- Ga6AlN7 (C2/m), +1% biaxial strain in the (100) plane: PBE lattice constant a 9.422 Å, lattice constant b 4.282 Å, lattice constant c 6.776 Å, density 6.677 g/cm³, mean distance to the nearest neighbour 2.092 Å, shortest distance from Ga to its first shell of neighbours 2.095 Å
- NbAl₅ (No. 182), +1.6% strain applied along the [0001] axis: PBE lattice constant a 4.982 Å, lattice constant c 9.195 Å, density 3.829 g/cm³, mean distance to the nearest neighbour 2.835 Å, shortest distance from Al to its first shell of neighbours 2.835 Å, longest distance from Al to its first shell of neighbours 2.881 Å
- Tb3Fe6In2 (Im-3m): PBE lattice constant a 9.260 Å
- LuYAl₂O₆ (No. 123): PBEsol lattice constant a 3.674 Å, lattice constant c 7.348 Å, density 6.928 g/cm³, mean distance to the nearest neighbour 1.987 Å, shortest distance from O to its first shell of neighbours 1.831 Å, longest distance from O to its first shell of neighbours 1.843 Å
- VWS₂Se₂, free-standing 2D crystal, uniaxially strained in-plane by +2%, normal to a shortest lattice vector: PBEsol lattice constant a 3.199 Å, lattice constant b 5.694 Å, mean distance to the nearest neighbour 2.398 Å, height between the outermost atoms 3.121 Å, shortest distance from W to its first shell of neighbours 2.385 Å, longest distance from W to its first shell of neighbours 2.527 Å
- Ti₂V₃MoN₆ (No. 156), pressurized to 5 GPa: PBE lattice constant a 2.930 Å, lattice constant c 14.67 Å, density 6.523 g/cm³, mean distance to the nearest neighbour 2.069 Å, shortest distance from V to its first shell of neighbours 2.023 Å, longest distance from V to its first shell of neighbours 2.098 Å
- GaAlN₂ (No. 156), P3m1 ordering, 50% unlike pairs: PBEsol lattice constant a 3.146 Å, lattice constant c 10.20 Å, density 4.739 g/cm³, mean distance to the nearest neighbour 1.909 Å
- SnGeS₃Se (No. 46), (001)-plane biaxial strain: +3%: r2SCAN lattice constant a 7.767 Å, lattice constant b 10.52 Å, lattice constant c 6.968 Å, density 4.277 g/cm³, mean distance to the nearest neighbour 2.492 Å, shortest distance from Se to its first shell of neighbours 2.610 Å